Simulation summary

crystal; space group; method; remark; result
cubic KCl(110) on hexagonal Ba4Ta2O9(0001), fit 2; -; r2SCAN+rVV10 with HSE06 band edges; -; "valence band offset ΔEv (positive if lower in Ba4Ta2O9) -1.48 eV; conduction band offset ΔEc (positive if lower in Ba4Ta2O9) -0.482 eV"
tetragonal Pt3Ge(112)/trigonal MgO2H2(0001) Schottky contact, fit 2; -; r2SCAN+rVV10 with HSE06 band edges; this method failed a lab check: a barrier's change between two metals on one substrate; "electron injection barrier 3.65 eV; hole injection barrier 2.90 eV"
orthorhombic CaSO4(100)/orthorhombic MgTe2O5(010) junction; -; r2SCAN+rVV10; -; "work of separation (WoS) 0.862 J/m²; d_min (film–substrate) 2.00 Å; interface dipole potential 0.193 eV"
Pbca PdS2(001) on C2221 BaNb2O6(021); -; r2SCAN+rVV10; -; "work of separation (WoS) 0.340 J/m²; d_min (film–substrate) 2.62 Å; interface dipole potential 0.331 eV"
cubic TaN(100)/cubic perovskite RbCaF3(100) Schottky contact; -; r2SCAN+rVV10 with HSE06 band edges; this method failed a lab check: a barrier's change between two metals on one substrate; "electron injection barrier 0.799 eV; hole injection barrier 7.92 eV"
body-centered cubic W(100)/cubic NaF(100) Schottky contact, fit 2; -; r2SCAN+rVV10 with HSE06 band edges; this method failed a lab check: a barrier's change between two metals on one substrate; "electron injection barrier 1.99 eV; hole injection barrier 6.84 eV"
rhombohedral CsScHf3Zr8N16; R3m, #160; r2SCAN meta-GGA; -; net magnetization 0.00 Bohr magnetons per atom
orthorhombic MoO3(100)/hexagonal CdSe(11-20) junction; -; r2SCAN+rVV10; -; "work of separation (WoS) 0.224 J/m²; d_min (film–substrate) 2.82 Å; interface dipole potential 0.897 eV"
cubic KMgF3(110)/rhombohedral CuAlO2(01-12) junction; -; r2SCAN+rVV10; -; "work of separation (WoS) 0.683 J/m²; d_min (film–substrate) 1.80 Å; interface dipole potential -0.954 eV"
rhombohedral Hf4Nb2ZnB10 (hafnium niobium zinc boride); R-3m, #166; r2SCAN meta-GGA; -; "density 9.82 g cm⁻³; E_compound − E_competing phases 60 meV atom⁻¹; crystal binding energy relative to isolated atoms 6.88 eV atom⁻¹; Fermi-level density of states 0.24 per eV per atom"
fcc Cu(111)/rhombohedral YOF(0001) junction; -; r2SCAN+rVV10; -; "d_min (film–substrate) 2.39 Å; interface dipole potential 0.846 eV"
film of Ir2Si on Si(111); -; r2SCAN with HSE06 band edges; -; "electron injection barrier 0.804 eV; hole injection barrier 0.315 eV"